We ran r2SCAN meta-GGA on an O atom (bonded to 2 In and 1 Ga; 3.13 Å from the defect) at an O vacancy (charge 0; the missing O was bonded to 1 Ga and 3 Zn; nearest metals Ga at 1.6 Å, Zn at 1.8 Å, Zn at 1.8 Å, Zn at 3.1 Å and Ga at 3.4 Å) in InGaZnO4 (amorphous, quench rate = 3 K/ps) (remark: not checked against measurements; a learned potential made the glass; with the core hole its sign may differ) and found that its initial-state contribution to the O 1s binding energy shift from the average over O atoms in the defect-free film is -0.50 eV and its O 1s binding energy shift in the initial-state approximation, relative to the same atom without the defect is -0.14 eV.
When an O atom (of a hydroxyl; neighbours Zn at 1.97 Å (which has 3 O), In at 2.15 Å (6 O), In at 2.35 Å (5 O); H at 1.024 Å; 1.02 Å from the defect) at an O vacancy holding two H (charge +2; as one H on metal and a hydroxyl; the missing O was bonded to 1 In, 1 Ga and 2 Zn; nearest metals Zn at 1.7 Å, Ga at 2.0 Å, Zn at 2.1 Å, In at 3.0 Å and Ga at 3.4 Å) in amorphous In-Ga-Zn oxide (In:Ga:Zn = 3:1:2) is calculated with r2SCAN meta-GGA (remark: not checked against measurements; a learned potential made the glass; includes a lasting rearrangement of the glass; without the cell's charged background, about 0.2 eV higher per unit of positive charge; with the core hole its sign may differ), the initial-state contribution to the O 1s binding energy shift from the average over O atoms in the defect-free film is 0.60 eV and the O 1s binding energy shift in the initial-state approximation, relative to the same atom without the defect is 1.15 eV.